Calculated properties

the Si/Ti-terminated Ti5Si3(0001) surface covered by a layer of O atoms (oxygen coverage 4.2 nm⁻²) was studied in RPBE on rescaled rev-vdW-DF2 geometries (remark: the same calculation in rev-vdW-DF2 missed its lab check on pure metals), where its mean adsorption energy per O atom (O taken from gaseous H2O minus H2, negative if exothermic) equals -1.77 eV. an atomic O adlayer on the Si-terminated IrSi(011) surface (b < a < c setting, 10.2 O/nm²) was studied in RPBE on rescaled rev-vdW-DF2 geometries (remark: the same calculation in rev-vdW-DF2 missed its lab check on pure metals; the layer reconstructs the surface, and other reconstructions may be lower), where its mean adsorption energy per O atom (O taken from gaseous H2O minus H2, negative if exothermic) equals -0.23 eV. Within rev-vdW-DF2, a layer of atomic O on the Ru/Si-terminated CsCl-type RuSi(110) surface (oxygen coverage 9.6 nm⁻²) (remark: this method missed its lab check on pure metals; the layer reconstructs the surface, and other reconstructions may be lower; metastable, as a structure with another adatom moved lies lower) is found to have a mean adsorption energy per O atom (O taken from gaseous H2O minus H2, negative if exothermic) of -0.29 eV.